Computed values

With TASK, we obtain for the neutral V_In defect (site 2 of 2) in tetragonal In3AlP4 (space group I-42m, No. 121) (32-atom cell) (remark: doubtful) a net spin moment of the cell of 0.185 μB and a largest spin moment on one atom of 0.021 μB.
With r²SCAN, we obtain for the neutral H_i defect in trigonal Ba6GaSb2 (space group P31m, No. 157) (27-atom cell) a density of states within about 0.4 eV of the Fermi level of 0.756 states/eV per atom.